| Crystal | Symmetry | Functional | Result |
|---|---|---|---|
| LaGaGe2 (lanthanum gallium germanide) | P-3m1, #164 | DFT (r2SCAN) | absorption cross section per particle volume (C_abs/V) for a small sphere immersed in water, 400 to 700 nm 12 μm²/μm³; absorption cross section per particle volume (C_abs/V) for a small sphere immersed in water, 700 to 1350 nm 4.6 μm²/μm³ |
| Na6BeS4 | P63mc | DFT (r2SCAN) | average partial charge on sodium by Bader partitioning 0.84 e; average partial charge on beryllium by Bader partitioning 1.67 e; average partial charge on sulfur by Bader partitioning -1.68 e |
| CsNiAsF6 | C2, #5 | r2SCAN+U | magnetic moment per atom 0.22 Bohr magnetons per atom |
| NiSiAsP2 | Cm | DFT (r2SCAN) | average volume per atom 16.3 A^3/atom |
| Cs2AgBiCl6 double perovskite | Fm-3m | r2SCAN + spin-orbit coupling | valence-band spin splitting 0.00 meV; linear spin-splitting coefficient for holes 0.00 eV Å; spin-orbit-induced spin splitting in the conduction band 0.00 meV; spin-splitting coefficient α_CB 0.00 eV Å |
| Cd6TiO8 | Fm-3m | DFT (r2SCAN) | convex hull distance ΔE_hull 52 meV atom⁻¹; cohesive energy 3.89 eV/atom; density 7.02 g/cm3 |
| La2YMgC (lanthanum yttrium magnesium carbide) | P4/mmm, #123 | DFT (r2SCAN) | EFG V_zz (Mg) 1.18 ×10²¹ V/m²; quadrupole asymmetry parameter for magnesium 0.00; magnitude of e²qQ/h at the Mg site 5.66 MHz; highest pure quadrupole resonance frequency of magnesium 1.70 MHz; EFG V_zz (C) -0.20 ×10²¹ V/m²; quadrupole asymmetry parameter for carbon 0.00 |
| K2NpPuO6 (potassium neptunium plutonium oxide) | Fm-3m, #225 | DFT (r2SCAN) | energy offset ΔE to the next same-spin valence band 0.08 eV |